Calculated properties

DFT (r2SCAN) run on NbMn2Pt (P4/mmm) finished: lightness in the CIE L*a*b* color space = 80, a* value = -1, b* (CIELAB color) = 0.00, CIELAB chroma = 1
DFT (r2SCAN) run on Zr2CTe (R3m) finished: lightness in the CIE L*a*b* color space = 70, a* value = 3, b* (CIELAB color) = 2, CIELAB chroma = 3
DFT (r2SCAN) run on MoCr2PtN (P4/mmm) finished: lightness in the CIE L*a*b* color space = 78, a* value = 2, b* (CIELAB color) = -2, CIELAB chroma = 3
DFT (r2SCAN) run on Sc6Cu5Ge (Immm) finished: lightness in the CIE L*a*b* color space = 69, a* value = 1, b* (CIELAB color) = 5, CIELAB chroma = 5